Calculated properties

[DFT (PBEsol)] defect chalcopyrite Ga2ZnSe4: directionally averaged hole effective mass (harmonic mean) = 0.264 m0, G_Hill = 26.30 GPa, E_VRH = 65.50 GPa, C11 = 63.50 GPa, C12 = 30.03 GPa
[revPBE] CdBeSSe in P3m1, biaxial ε∥ = -2.25%, (0001) plane: directionally averaged hole effective mass (harmonic mean) = 0.366 m0
[revPBE+D3(BJ)] ordered Ge0.5Si0.5C in P-4m2, -1% [001] uniaxial strain: directionally averaged hole effective mass (harmonic mean) = 0.429 m0
[DFT (PBE)] NiHfGe in F-43m: directionally averaged hole effective mass (harmonic mean) = 0.507 m0, G_Hill = 83.45 GPa, E_VRH = 209.7 GPa, C11 = 248.3 GPa, C12 = 91.21 GPa
[GLLB-SC] NaNCO in R3m, biaxial ε∥ = -1%, (0001) plane: directionally averaged hole effective mass (harmonic mean) = 2.195 m0
[DFT-LDA] AlB3N4 in Cm: directionally averaged hole effective mass (harmonic mean) = 0.962 m0, energy of mixing ΔE_mix (reference states: AlN and BN, both in space group P63mc) = 288.7 meV atom⁻¹
[DFT (PBEsol)] Li2ZrN2 in P-3m1, +1.6% biaxial strain in the (0001) plane, other dimensions held: directionally averaged hole effective mass (harmonic mean) = 0.490 m0, strain energy = 6.577 meV atom⁻¹, mean in-plane stress (negative in compression) = 6.486 GPa
[revPBE] AlB2N3 in I-4m2, (001)-plane biaxial strain: +1.6%, cell clamped out of plane (remark: doubtful): directionally averaged hole effective mass (harmonic mean) = 0.787 m0
[DFT (PBE)] rock-salt CaSe in Fm-3m, biaxial ε∥ = -2%, (001) plane: directionally averaged hole effective mass (harmonic mean) = 0.380 m0
[DFT (PBEsol)] AlB5N6 in P31m: directionally averaged hole effective mass (harmonic mean) = 0.748 m0, G_Hill = 276.2 GPa, E_VRH = 652.3 GPa, maximum phonon frequency at Γ (simulation cell) = 1051 cm^-1, energy of mixing ΔE_mix (reference states: AlN and BN, both in space group P63mc) = 133.6 meV atom⁻¹, Poisson's ratio (Voigt–Reuss–Hill average) = 0.181
[mBJ] Na2O in Fm-3m (remark: doubtful): directionally averaged hole effective mass (harmonic mean) = 3.663 m0
[DFT (PBE)] ordered Sc0.5In0.5N in P-4m2: directionally averaged hole effective mass (harmonic mean) = 1.159 m0, G_Hill = 45.00 GPa, E_VRH = 121.0 GPa, C11 = 219.2 GPa, C12 = 65.61 GPa
[LAK] Be2BaN2 in I4/mcm (remark: doubtful): directionally averaged hole effective mass (harmonic mean) = 2.159 m0
[GLLB-SC] ZnSe: directionally averaged hole effective mass (harmonic mean) = 0.272 m0; vs measured: hole mass 0.6 m_e (zincblende, 300 K)
[DFT-LDA] In2AlP2As in I-4m2: directionally averaged hole effective mass (harmonic mean) = 0.161 m0, G_Hill = 35.30 GPa, E_VRH = 91.30 GPa, C11 = 129.9 GPa, C12 = 35.17 GPa
[DFT (PBEsol)] K4ClF3 in Pm-3m (remark: doubtful): directionally averaged hole effective mass (harmonic mean) = 2.664 m0
[DFT (PBEsol)] zinc-blende GaP in F-43m: directionally averaged hole effective mass (harmonic mean) = 0.206 m0, G_Hill = 53.18 GPa, E_VRH = 131.9 GPa, C11 = 134.3 GPa, C12 = 59.98 GPa, C44 = 67.62 GPa; vs measured: hole mass 0.67 m_e (sphalerite), shear modulus 56.5 GPa, Young's modulus 140 GPa, C11 141.2 GPa (zincblende, single crystal, 300 K, n-type, 1-8e16 cm-3), C12 62.53 GPa (zincblende, single crystal, 300 K, n-type, 1-8e16 cm-3), C44 70.47 GPa (single crystal, 300 K)
[TPSS] AlBN2 in P-4m2, +4.5% shear strain between [001] and [100]: directionally averaged hole effective mass (harmonic mean) = 1.256 m0
[r²SCAN+rVV10] LiBGeO4 in I-4 (remark: doubtful): directionally averaged hole effective mass (harmonic mean) = 3.967 m0
[DFT (PBEsol)] rock-salt RbI in Fm-3m: directionally averaged hole effective mass (harmonic mean) = 1.056 m0, G_Hill = 5.27 GPa, E_VRH = 13.64 GPa, C11 = 27.42 GPa, C12 = 2.91 GPa, C44 = 2.75 GPa; vs measured: shear modulus 4.9 GPa (polycrystal, 298 K), Young's modulus 13 GPa (polycrystal, 298 K), C11 25.6 GPa (single crystal, 298 K, adiabatic), C12 3.7 GPa (295 K), C44 2.78 GPa (cubic, single crystal, 300 K)
[DFT-LDA] stishovite (SiO2) in P42/mnm, at 4 GPa: directionally averaged hole effective mass (harmonic mean) = 1.190 m0
[DFT (PBE)] YAlO3 in P3m1: directionally averaged hole effective mass (harmonic mean) = 1.388 m0
[DFT (PBEsol)] Al2CaC2 in P-3m1: directionally averaged hole effective mass (harmonic mean) = 0.462 m0
[TASK] MgGeN2 in R-3m: directionally averaged hole effective mass (harmonic mean) = 0.632 m0